DFT results

Task: estimate the optB88-vdW result for RhCo3Ni2 (Amm2) (+2.4% biaxial strain in the (001) plane).
Answer: magnetic moment 1.20 μB/atom

Task: estimate the optB88-vdW result for CoNb₄W₅ (P4/mmm, #123).
Answer: magnetic moment 0.14 μB/atom

Q: What does r²SCAN+rVV10 give for C₂FeLu (P4/nmm, #129)?
A: The magnetic moment is 0.45 μB/atom.

Q: What does HSE give for BaSrCo4O8 (P-31m) (remark: not the ground state; doubtful: the run may have ended in a false, metastable or unconverged electronic or spin state)?
A: The magnetic moment is 0.57 μB/atom.